DFT results

- H-terminated Si(111) (one H per top Si atom) with 7.8 H per nm² replaced by Br, removal of one surface atom as SiBr4(g), 1.15 nm² supercell: RPBE//r²SCAN+rVV10 (remark: not checked against measurements; an upper bound; its electronic state is in doubt) removal energy (at the easiest site found, with any ligands taken from the surface) 4.22 eV